| Compound | Space group | Case | Theory | Remark | Result |
|---|---|---|---|---|---|
| B19 WIr (100) surface | Pmma | outermost layer WIr, subsurface WIr | r2SCAN | - | surface energy 2.84 J/m² |
| C6H10Cu2N20 (010) surface | P2_1/c | outermost layer H, subsurface NH2, from the bulk band edges | HSE06 | - | electron affinity (EA) 3.55 eV |
| Heusler ScPd2Ga | - | dilute-limit Ba incorporation | r2SCAN | it replaces Sc | solute relaxation volume 22.6 Å³ per solute atom |
| Ag3P11 | Cm | C_{P}, site 4b at 0.33 0.28 0.27 | HSE06 | - | transition level ε(0/-1) measured from the VBM 0.04 eV; transition level ε(0/-1) measured down from the CBM 1.40 eV |
| Si2N2O | Cmc2_1 | magnesium hopping between interstitial positions, orthorhombic, +2 charge state | HSE06 | - | ΔEm ([0 0 1] direction) 0.58 eV |
| baddeleyite-type NbON | P2_1/c | Vac_{N} | r²SCAN with HSE06 band edges | further charges may be stable | transition level ε(+3/+1) measured from the VBM 1.47 eV; transition level ε(+3/+1) measured down from the CBM 1.29 eV |
| chalcopyrite ZnSnSb2 (001) surface | - | outermost layer half a plane of Sb, subsurface ZnSn, from the bulk band edges | HSE06 | - | electron affinity (EA) 4.20 eV |
| Sr6CaSn(BO3)6 (11-20) surface | R-3 | outermost layer O, subsurface half a plane of Sr and Sr | r2SCAN | - | change in distance of the outermost O atoms from the slab midplane on relaxation -0.04 Å |
| SrGaSbO | P63mc | (11-20) surface, ending in SrGaSbO over SrGaSbO, from the bulk band edges | r2SCAN | - | ionization potential 3.89 eV |
| cubic Y2O3 | - | H_{i}-F_{O} associate | PBE0 | - | transition level ε(+2/0) measured from the VBM 3.53 eV; transition level ε(0/-1) measured from the VBM 5.75 eV; transition level ε(-1/-2) measured from the VBM 5.88 eV |
| Ga8As7P | F-43m | Vac_{Ga}, site 16e at 0.13 0.13 0.13, in the growth that favours it most | r²SCAN with HSE06 band edges | - | E_f(q = -2, EF = E_VBM) 3.83 eV; E_f(q = -3, EF = E_VBM) 4.56 eV |
| KNdS2 | R-3m | Vac_{S} | r²SCAN+rVV10 with HSE06 band edges | further charges may be stable; 4f levels left out | transition level ε(+2/+1) measured from the VBM 1.89 eV; transition level ε(+2/+1) measured down from the CBM 1.24 eV; transition level ε(+1/0) measured from the VBM 2.92 eV; transition level ε(+1/0) measured down from the CBM 0.21 eV |